Calculated properties

With PET-OMat-S (machine-learned potential), we obtain for LiZnAsO4 in I-4, tetragonal (remark: without LO-TO splitting) a highest zone-center phonon frequency of 767 cm⁻¹.
With DFT (PBE), we obtain for Al2GeO5 in Pnma, orthorhombic a mean electron effective mass of 0.40 electron masses.
Calculations on Zr2HfSe6 in I4/mmm, tetragonal (under 6 GPa) with DFT (r2SCAN) yield a theoretical band gap of 0.0 eV.
With PBE+D3(BJ), we obtain for TaMo3Se8 in Imm2, orthorhombic (biaxial ε∥ = -1%, (010) plane) a longest distance from Ta to its first shell of neighbours of 2.560 Å and a strain normal to the (010) plane of 0.419 %.